Calculated properties

With r2SCAN on r2SCAN+rVV10 geometries, we obtain for a freestanding (-111)-oriented monoclinic HfO2 (P21/c) thin film with a thickness of 2 cation layers (4 × (O → 2 F) per face per cell, cell area 44 Å²) (remark: not checked against measurements; it may have no barrier to the lower form; only metastable) a surface energy γ (mean of both faces, relative to the crystal and free HF and H2O at 0 K) of -1.05 J m-2, a ΔE vs. bulk m-phase (P21/c) and free HF and H2O at 0 K of -714.2 meV per cation, a formation energy of the F-substituted slab from the clean slab and HF with loss of H2O, per O replaced by 2 F (negative if favourable) of -1.550 eV and an abs(E_vac(top face) − E_vac(bottom face)) of 0.00 eV.
With HSE06 on r2SCAN+rVV10 geometries, we obtain for a freestanding (001)-oriented monoclinic Hf0.5Zr0.5O2 (P21/c) thin film with a thickness of 6 cation layers (interleaved Hf and Zr planes, top and bottom surfaces each with 1 H2O adsorbed per 27 Å² cell) (remark: the same calculation in r2SCAN+rVV10 missed its lab check) a surface energy γ (mean of both faces, relative to the crystal and free H2O at 0 K) of 0.43 J m-2 and a mean H2O uptake energy per molecule, relative to the adsorbate-free film (negative if downhill) of -1.849 eV.
With one-shot HSE06 on r2SCAN+rVV10 orbitals and geometries, we obtain for a slab model of the orthorhombic Pbcn ZrO2 (011) surface (free-standing, 5 cation layers) (pristine surface, indexed using lattice parameters 5.0, 5.6 and 5.2 Å) (remark: not checked against measurements; the Pbcn crystal isn't quite a minimum; it may have no barrier to the lower form; only metastable) a surface energy γ (mean of both faces) of 1.59 J m-2 and an E_rel (reference: bulk monoclinic P21/c) of 870.6 meV per cation.